LAK on r2SCAN geometries run on a-InGaZnO4 (cooling rate 270 K/ps), O atom (neighbours Ga at 1.84 Å (which has 4 O), Zn at 1.97 Å (4 O), In at 2.08 Å (3 O); 2.93 Å from the defect) at an O vacancy holding one H (charge -1; as H on metal; the missing O was bonded to 1 In and 3 Zn; nearest metals In at 1.6 Å, In at 1.8 Å, Zn at 2.0 Å, Zn at 3.6 Å and In at 3.9 Å) (remark: such values missed their lab check; a learned potential made the glass; metals trap two of the electrons, and in HSE06 such forms are almost never as stable as charge +1; includes a lasting rearrangement of the glass) finished: ¹⁷O quadrupolar coupling constant C_Q = 4.62 MHz, electric field gradient asymmetry parameter = 0.58